Calculated properties

With PET-OMAD-S (machine-learned potential), we obtain for Li2PbSSe2 [Cmc21, no. 36] a K0 of 27 GPa.

With hybrid DFT (HSE06), we obtain for LuBiV2O8 [I-4] a K0 of 150 GPa.

With SevenNet-l3i5 (machine-learned potential), we obtain for BaSrCa2O8 [C2/m, no. 12] (remark: doubtful: it relaxed to a cell whose proportions differ from the given one's by over 8%) a K0 of 70 GPa.

With PET-OMAD-S+D3(BJ) (machine-learned potential), we obtain for ZrGe2N4 [R3m] a K0 of 203 GPa.

With PET-OMat-S (machine-learned potential), we obtain for Ta2Nb2W4B3C [Cm, no. 8] a K0 of 238 GPa.

Calculations on Sr4PbS5 [I4/mmm] with PET-OMAD-S (machine-learned potential) yield a K0 of 52 GPa.

Calculations on NiAl4Sn [P4/mmm, no. 123] with DFT-PBEsol yield a K0 of 86 GPa.

Calculations on ordered Cs0.5Na2.5Bi [P3m1, no. 156] with PET-MAD-S 1.6 (machine-learned potential) yield a K0 of 12 GPa.

With hybrid DFT (HSE06), we obtain for TiPdAl [P63/mmc] a K0 of 149 GPa.

Calculations on V2Pt3Ir3 [P-6m2, no. 187] with PET-MAD-S 1.6 (machine-learned potential) yield a K0 of 281 GPa.

Calculations on W3Cu2 [I4/mmm, no. 139] with hybrid DFT (HSE06) yield a K0 of 240 GPa.

With PET-MAD-S 1.6 (machine-learned potential), we obtain for Nb6VAl [Cmmm] a K0 of 137 GPa.

With PET-OMat-S (machine-learned potential), we obtain for CaIrMnSi2 [I-4m2, no. 119] a K0 of 114 GPa.

Calculations on V4FeNi [P4/mmm] with DFT-PBEsol yield a K0 of 214 GPa.

With DFT-PBEsol, we obtain for stannite Cu2HgSiTe4 [I-42m, no. 121] a K0 of 56 GPa.

With PET-OMAD-S (machine-learned potential), we obtain for Cu4SnTe4 [I-42m, no. 121] a K0 of 53 GPa.

With PET-OMAD-S (machine-learned potential), we obtain for WNi2 [P6/mmm, no. 191] a K0 of 263 GPa.

Calculations on CaPdF6 [Fm-3m, no. 225] with SevenNet-l3i5 (machine-learned potential) yield a K0 of 65 GPa.

With HSE06+D3(BJ), we obtain for ZrPtS2Se2 [P-3m1] a K0 of 52 GPa.

With DFT-PBEsol, we obtain for CsInC2S6 [R-3, no. 148] a K0 of 24 GPa.

Calculations on YAg2Ga2 [I4/mmm, no. 139] with PET-MAD-S 1.6 (machine-learned potential) yield a K0 of 91 GPa.

Calculations on TaTiPd4Zn2 [Cmmm, no. 65] with hybrid DFT (HSE06) yield a K0 of 174 GPa.

With PET-MAD-S 1.6 (machine-learned potential), we obtain for LaAuAs [P63/mmc, no. 194] a K0 of 70 GPa.

With SevenNet-0 (machine-learned potential), we obtain for SrCu2 [P6/mmm, no. 191] a K0 of 48 GPa.